According to r2SCAN, wurtzite AlN with Zr on 6.25% of the cation sites and compensating vacancies on 2.08% of the cation sites ((0001) film at +1% biaxial strain, one quasi-random Al44Zr3N48 cell) (remark: not checked against measurements) has a lattice constant a of 3.184 Å and a unit-cell edge c of 4.930 Å. At the LDA level, wz-AlN:Zn,W with 12.5% Zn and 4.17% W as percentages of all cation sites (zero stress, one Al<sub>40</sub>Zn<sub>6</sub>W<sub>2</sub>N<sub>48</sub> special quasirandom structure (SQS)) (remark: not checked against measurements) shows a lattice constant a of 3.123 Å and a unit-cell edge c of 4.978 Å. According to LDA, the perovskite modification of SrTiO<sub>3</sub> (I4cm film in (001) orientation, strained -2% along both in-plane directions, a ≤ b in the pseudocubic basis) (remark: not checked against measurements) has an a of 3.777 Å, a b of 3.777 Å, a cell parameter along the c axis of 3.936 Å, a cell volume per formula unit of 56.14 Å³ and an avg. ∠M–X–M (X = anion linking MX₆ octahedra) of 168.5 deg. At the r2SCAN+rVV10 level, TiO<sub>2</sub> (rutile) ((100) film strained 25% of the way to the lattice of WO2, space group Pnnm, the ideal rutile cell's axes) (remark: not checked against measurements) shows an a of 4.569 Å, a b of 4.660 Å, a cell parameter along the c axis of 2.906 Å and a cell volume per formula unit of 30.93 Å³.